| crystal | symmetry | system | theory | remark | volume [Å³ per atom] |
|---|---|---|---|---|---|
| HgIrF6 | R-3 | - | PBEsol | - | 14.4 |
| orthorhombic RbTe | Pbam, No. 55 | +2.4% uniaxial strain along [100] | r2SCAN | - | 40.9 |
| tetragonal Fe₄NiPt₅ | P4/mmm, No. 123 | - | PET-OMat-S (machine-learned potential) | - | 13.8 |
| trigonal SSe₃Te₂Zr₃ | P3m1, No. 156 | -1.2% biaxial strain in the (0001) plane | rev-vdW-DF2 | - | 26.1 |
| tetragonal ordered Sn₀.₈Ge₀.₂Te | I4/mmm, No. 139 | - | PBEsol | - | 30.1 |
| rhombohedral Cr₂GaN | R3m, No. 160 | no spin | r2SCAN | - | 10.9 |
| NbW7 | P4/mmm | at 8 GPa | r2SCAN | - | 15.7 |
| Y2RePt3Si4 | P-4m2 | +3% biaxial strain in the (001) plane | HISS | - | 17.4 |
| rhombohedral Cu₂GaPd₄Y | R-3m, No. 166 | - | r2SCAN | - | 15.4 |
| tetragonal AuBi₈Rh₂Zn | I4/mmm, No. 139 | - | HSE03 | - | 26.5 |
| RuCo3Ni4Ge4 | P3m1 | - | r2SCAN | doubtful | 11.9 |
| cubic PZr₄ | Pm-3m, No. 221 | - | WC | - | 23.0 |
| cubic MgMnNb₆ | Pm-3, No. 200 | -0.8% uniaxial strain along [111] | r2SCAN | - | 17.1 |
| rhombohedral B₂CrGaO₆ | R-3, No. 148 | +2.25% uniaxial strain along [0001] | PBEsol | - | 8.7 |
| hexagonal ZrS₂ (zirconium disulfide) | P6₃/mmc, No. 194 | - | rev-vdW-DF2 | - | 22.2 |
| rhombohedral ordered Mg₀.₂₅Hg₀.₇₅S | R3m, No. 160 | +1.6% biaxial strain in the (0001) plane | PBEsol | - | 25.1 |
| rhombohedral RaSSrTe | R3m, No. 160 | - | PBEsol | - | 35.3 |
| Sc3Ir2Hg3 | P-62m | - | r2SCAN | - | 19.4 |
| cubic PPtRu | F-43m, No. 216 | -1% biaxial strain in the (110) plane | PET-OMAD-S (machine-learned potential) | - | 14.1 |
| Li2Nb2SeS5 | Cm | - | SevenNet-0 (machine-learned potential) | - | 18.1 |
| orthorhombic Al₃BP₃Sb | Amm2, No. 38 | - | LAK | - | 20.5 |
| cubic Kr (krypton) | Fm-3m, No. 225 | - | HSE06+D3 | - | 54.9 |
| tetragonal CuMgRhZr | P-42m, No. 111 | - | MACE-MPA-0 (machine-learned potential) | - | 16.7 |
| cubic ordered Zr₀.₇₅Ti₀.₂₅O₂ | P-43m, No. 215 | at 7.5 GPa | r2SCAN+rVV10 | - | 10.5 |
| orthorhombic CuGe₆Y₂ | Amm2, No. 38 | - | PET-OMat-S (machine-learned potential) | - | 19.8 |
| monoclinic Se₄Te₂V₃ | Cm, No. 8 | +2% uniaxial strain along [010] | rev-vdW-DF2 | - | 21.3 |
| PtNi3Ge2 | P4mm | - | LDA | - | 12.4 |
| tetragonal CdKPS₄ | I-4, No. 82 | - | PBEsol | - | 29.1 |
| NbMo3Co3 | P-6m2 | - | PBEsol | - | 13.2 |
| Ir2CoPt | P4mm | spins parallel | r2SCAN | doubtful | 13.8 |
| tetragonal Cd₂Cu₄MgMn | P4/mmm, No. 123 | - | PET-OMat-S (machine-learned potential) | - | 15.2 |
| Cr4IrCoSi2 | P-4m2 | - | r2SCAN | doubtful | 12.4 |